Simulation summary

[GGA-PBEsol] LaO2 [Amm2]: energy per atom referenced to the Immm structure = -8.42 meV/atom
[GGA-PBEsol] calcium dioxide (CaO2) [I41/amd]: energy per atom referenced to the Immm structure = 732.8 meV/atom
[r²SCAN] Ti3Ru [Fm-3m]: energy per atom referenced to the Immm structure = 71.69 meV/atom